Calculated properties

FeSb4 [C2221], iron-57 Mössbauer spectra by r2SCAN => isomer shift against α-iron (Fe) 0.43 mm/s, quadrupole splitting (Fe) -0.51 mm/s, field gradient Vzz (Fe) -3.05 ×10²¹ V/m², field gradient's asymmetry (Fe) 0.28
C12H6Br2Cu2FeN8 [C2/c], 57Fe Mössbauer spectrum by r2SCAN+rVV10 => isomer shift against α-iron (Fe) 0.24 mm/s, quadrupole splitting (Fe) -0.58 mm/s, field gradient Vzz (Fe) -3.19 ×10²¹ V/m², field gradient's asymmetry (Fe) 0.74
Ti3FeCu2Al3 [P-62m], iron-57 Mössbauer spectra by r2SCAN => isomer shift against α-iron (Fe) -0.51 mm/s, quadrupole splitting (Fe) 0.82 mm/s, field gradient Vzz (Fe) 4.93 ×10²¹ V/m², field gradient's asymmetry (Fe) 0.00
C6H5FeO5S [C2/c], 57Fe Mössbauer spectrum by r2SCAN+rVV10 => isomer shift against α-iron (Fe) -0.20 mm/s, quadrupole splitting (Fe) -0.84 mm/s, field gradient Vzz (Fe) -4.98 ×10²¹ V/m², field gradient's asymmetry (Fe) 0.26
C12H14FeN2O2S2 [P-1], iron-57 Mössbauer spectra by r2SCAN+rVV10 => isomer shift against α-iron (Fe) -0.11 mm/s, quadrupole splitting (Fe) 0.73 mm/s, field gradient Vzz (Fe) 4.32 ×10²¹ V/m², field gradient's asymmetry (Fe) 0.24
C6H12FeN8O8 [P-1], iron-57 Mössbauer spectra by r2SCAN+rVV10 => isomer shift against α-iron (Fe) 0.38 mm/s, quadrupole splitting (Fe) 0.84 mm/s, field gradient Vzz (Fe) 4.96 ×10²¹ V/m², field gradient's asymmetry (Fe) 0.29
C10H15As5Cu2FeI2 [P-1], iron-57 Mössbauer spectra by r2SCAN+rVV10 => isomer shift against α-iron (Fe) 0.44 mm/s, quadrupole splitting (Fe) 0.68 mm/s, field gradient Vzz (Fe) 4.08 ×10²¹ V/m², field gradient's asymmetry (Fe) 0.04
Gd2FeCoSi2 [P-4m2], 57Fe Mössbauer spectrum by r2SCAN => isomer shift against α-iron (Fe) 0.07 mm/s, quadrupole splitting (Fe) -0.03 mm/s, field gradient Vzz (Fe) -0.166 ×10²¹ V/m², field gradient's asymmetry (Fe) 0.00, spin moment in atomic sphere (Fe) 1.51 μB
FePS [P21/c], iron-57 Mössbauer spectra by r2SCAN => isomer shift against α-iron (Fe) 0.09 mm/s, quadrupole splitting (Fe) -1.09 mm/s, field gradient Vzz (Fe) -6.47 ×10²¹ V/m², field gradient's asymmetry (Fe) 0.24
Ti2FeRu [Fm-3m], 57Fe Mössbauer spectrum by r2SCAN => isomer shift against α-iron (Fe) -0.11 mm/s, quadrupole splitting (Fe) 0.00 mm/s
CsFeAlH6 [P312], iron-57 Mössbauer spectra by r2SCAN => isomer shift against α-iron (Fe) 0.08 mm/s, quadrupole splitting (Fe) 0.53 mm/s, field gradient Vzz (Fe) 3.21 ×10²¹ V/m², field gradient's asymmetry (Fe) 0.00
LiVFeSi [F-43m], 57Fe Mössbauer spectrum by r2SCAN => isomer shift against α-iron (Fe) -0.17 mm/s, quadrupole splitting (Fe) 0.00 mm/s
C12H8Ag2FeN8 [C2/c], 57Fe Mössbauer spectrum by r2SCAN+rVV10 => isomer shift against α-iron (Fe) 0.30 mm/s, quadrupole splitting (Fe) 0.70 mm/s, field gradient Vzz (Fe) 3.68 ×10²¹ V/m², field gradient's asymmetry (Fe) 0.96
FeI2F2 [Cmmm], iron-57 Mössbauer spectra by r2SCAN+rVV10 => isomer shift against α-iron (Fe) 0.36 mm/s, quadrupole splitting (Fe) -2.68 mm/s, field gradient Vzz (Fe) -16.1 ×10²¹ V/m², field gradient's asymmetry (Fe) 0.02, spin moment in atomic sphere (Fe) 3.54 μB
Th2FeB10 [Pbam], iron-57 Mössbauer spectra by r2SCAN => isomer shift against α-iron (Fe) -0.04 mm/s, quadrupole splitting (Fe) 0.47 mm/s, field gradient Vzz (Fe) 2.67 ×10²¹ V/m², field gradient's asymmetry (Fe) 0.53
Na3Fe(NH3)(CN)5·7H2O [P-1], 57Fe Mössbauer spectrum by r2SCAN+rVV10 => isomer shift against α-iron (Fe) -0.14 mm/s, quadrupole splitting (Fe) 0.68 mm/s, field gradient Vzz (Fe) 4.06 ×10²¹ V/m², field gradient's asymmetry (Fe) 0.14
Hf2FePdSb2 [I-42d], iron-57 Mössbauer spectra by r2SCAN => isomer shift against α-iron (Fe) 0.17 mm/s, quadrupole splitting (Fe) 0.07 mm/s, field gradient Vzz (Fe) 0.40 ×10²¹ V/m², field gradient's asymmetry (Fe) 0.00
FeP4 [P21/c], 57Fe Mössbauer spectrum by r2SCAN => isomer shift against α-iron (Fe) 0.19 mm/s, quadrupole splitting (Fe) -1.49 mm/s, field gradient Vzz (Fe) -7.85 ×10²¹ V/m², field gradient's asymmetry (Fe) 0.95
C16H12FeN8 [C2/c], iron-57 Mössbauer spectra by r2SCAN+rVV10 => isomer shift against α-iron (Fe) 0.38 mm/s, quadrupole splitting (Fe) -0.37 mm/s, field gradient Vzz (Fe) -2.18 ×10²¹ V/m², field gradient's asymmetry (Fe) 0.31
FeGa2Cl6 [C2/c], iron-57 Mössbauer spectra by r2SCAN+rVV10 => isomer shift against α-iron (Fe) 0.95 mm/s, quadrupole splitting (Fe) 2.12 mm/s, field gradient Vzz (Fe) 12.6 ×10²¹ V/m², field gradient's asymmetry (Fe) 0.29, spin moment in atomic sphere (Fe) 3.47 μB
NaLiFeI5 [C2/c], iron-57 Mössbauer spectra by r2SCAN+rVV10 => isomer shift against α-iron (Fe) 0.33 mm/s, quadrupole splitting (Fe) -0.08 mm/s, field gradient Vzz (Fe) -0.51 ×10²¹ V/m², field gradient's asymmetry (Fe) 0.04, spin moment in atomic sphere (Fe) 3.70 μB
NaFe3Cl12 [R3c], iron-57 Mössbauer spectra by r2SCAN+rVV10 => isomer shift against α-iron (Fe) 0.20 mm/s, quadrupole splitting (Fe) 0.36 mm/s, field gradient Vzz (Fe) 1.92 ×10²¹ V/m², field gradient's asymmetry (Fe) 0.88, spin moment in atomic sphere (Fe) 3.54 μB
PaFeSi [Cmcm], 57Fe Mössbauer spectrum by r2SCAN => isomer shift against α-iron (Fe) -0.20 mm/s, quadrupole splitting (Fe) 1.44 mm/s, field gradient Vzz (Fe) 8.60 ×10²¹ V/m², field gradient's asymmetry (Fe) 0.12
Ta2FePtSn2 [I-42d], 57Fe Mössbauer spectrum by r2SCAN => isomer shift against α-iron (Fe) -0.07 mm/s, quadrupole splitting (Fe) 0.13 mm/s, field gradient Vzz (Fe) 0.79 ×10²¹ V/m², field gradient's asymmetry (Fe) 0.00